First-principles data

[PBEsol] BiTeCl, sheet, +1.6% uniaxial strain along a shortest lattice vector, other dimensions held: mean distance to the closest neighbouring atom = 2.946 Å, thickness excluding van der Waals radii = 3.333 Å, minimum first-shell distance around Te = 3.011 Å, longest Te–neighbour distance in the first coordination sphere = 3.019 Å
[PBE] InH3 (indium hydride) (R-3c, No. 167), in the IrH3 lattice: mean distance to the closest neighbouring atom = 1.792 Å, average distance from the In site to its 6 nearest neighbors = 1.869 Å
[r²SCAN+D3(BJ)] ZnC2S4 (P2_1/c, No. 14), -1.5% strain along the [001] axis, no transverse cell relaxation: mean distance to the closest neighbouring atom = 1.723 Å, minimum first-shell distance around S = 1.675 Å, longest S–neighbour distance in the first coordination sphere = 1.685 Å
[PBE] NbW2Mo intermetallic (Imm2, No. 44), +5.4% [001]/[100] shear strain: mean distance to the closest neighbouring atom = 2.689 Å, minimum first-shell distance around W = 2.681 Å, longest W–neighbour distance in the first coordination sphere = 2.868 Å
[PBEsol] Ni3Al (P4/mmm), on the lattice of Cu3Al: mean distance to the closest neighbouring atom = 2.567 Å, average distance from the Ni site to its 12 nearest neighbors = 2.571 Å
[PBE] NbC (niobium carbide) (Fm-3m, No. 225), in the VC lattice: mean distance to the closest neighbouring atom = 2.079 Å, average distance from the Nb site to its 6 nearest neighbors = 2.079 Å
[PBE] PdTiMoSe6 (palladium titanium molybdenum selenide), nanosheet, +2.4% in-plane biaxial strain: mean distance to the closest neighbouring atom = 2.537 Å, thickness excluding van der Waals radii = 3.807 Å, minimum first-shell distance around Pd = 2.474 Å, longest Pd–neighbour distance in the first coordination sphere = 2.498 Å
[PBEsol] alpha-Ga2O3 (R-3c, No. 167), in the V2O3 lattice: mean distance to the closest neighbouring atom = 1.903 Å, average distance from the Ga site to its 6 nearest neighbors = 1.981 Å
[PBE] Cd2Zn2PbGeO8 (Pmm2, No. 25), +3% [100]/[010] shear strain: mean distance to the closest neighbouring atom = 2.026 Å, minimum first-shell distance around Pb = 2.083 Å, longest Pb–neighbour distance in the first coordination sphere = 2.268 Å
[PBEsol] HfSn2SSe5, nanosheet, -0.75% in-plane biaxial strain: mean distance to the closest neighbouring atom = 2.634 Å, thickness excluding van der Waals radii = 3.303 Å, minimum first-shell distance around S = 2.499 Å, longest S–neighbour distance in the first coordination sphere = 2.702 Å
[PBE] TiTe2, sheet, +1.2% biaxial strain in its plane: mean distance to the closest neighbouring atom = 2.789 Å, thickness excluding van der Waals radii = 3.451 Å, minimum first-shell distance around Te = 2.789 Å, longest Te–neighbour distance in the first coordination sphere = 2.789 Å
[PBEsol] TmLi2In intermetallic (Fm-3m, No. 225), in the TmAu2In lattice: mean distance to the closest neighbouring atom = 2.980 Å, average distance from the Li site to its 8 nearest neighbors = 2.980 Å
[PBEsol] BaSrHfZrO6 (P4/nmm, No. 129), +1.5% [001]/[110] shear strain: mean distance to the closest neighbouring atom = 2.225 Å, minimum first-shell distance around Zr = 2.052 Å, longest Zr–neighbour distance in the first coordination sphere = 2.111 Å
[PBEsol] HfZr3Si4 (Pmmm), on the lattice of HfTi3Si4: mean distance to the closest neighbouring atom = 2.637 Å, average distance from the Zr site to its 12 nearest neighbors = 2.772 Å
[PBEsol] Sc2PdO3S (P-6m2), on the lattice of Sc2CuO3S: mean distance to the closest neighbouring atom = 2.066 Å, average distance from the Pd site to its 3 nearest neighbors = 1.897 Å
[PBE+D3(BJ)] epsilon-InSe, +2% equibiaxial strain in (0001), other strain components zero: mean distance to the closest neighbouring atom = 2.677 Å, minimum first-shell distance around Se = 2.677 Å, longest Se–neighbour distance in the first coordination sphere = 2.677 Å